DFT results

[DFT (LDA)] InB₂N₃ (No. 176), at 1 GPa: CBM effective mass = 0.27 m₀
[DFT-r2SCAN] zircon-type scandium phosphate (No. 141), +1.6% uniaxial strain along [100] (remark: doubtful): CBM effective mass = 4.36 m₀
[DFT (LDA)] alpha-sodium monouranate, +4.5% shear strain between [010] and [100] (remark: doubtful): CBM effective mass = 8.13 m₀
[MS2] icosahedral boron arsenide (B₆As): CBM effective mass = 0.33 m₀
[TASK] Mg5Se4Te (I4/m) (remark: doubtful): CBM effective mass = 0.33 m₀
[DFT-PBEsol] Mg2NaAlTe4 (I-42m): CBM effective mass = 0.18 m₀
[DFT-r2SCAN] TiGe2O6 (P-31m), on the lattice of ZrGe2O6: CBM effective mass = 1.56 m₀
[DFT-PBEsol] NaScTe2 (R-3m): CBM effective mass = 0.56 m₀
[DFT-HSE06] Cu₂GaVS₄ (No. 82): CBM effective mass = 1.04 m₀
[AK13] MoTe2 (P-6m2), at 2 GPa: CBM effective mass = 0.66 m₀
[DFT-r2SCAN] Bi2O2S (Pnnm), +0.5% biaxial strain in the (100) plane: CBM effective mass = 0.22 m₀
[r2SCAN+D3(BJ)-ATM] Cs2K3AuO2Te (P-4m2): CBM effective mass = 1.09 m₀